First-principles data

Crystal; Space group; Functional; Formation energy [eV per atom]
In3Hf5; P4/mmm; MACE-MPA-0 (machine-learned potential); -0.18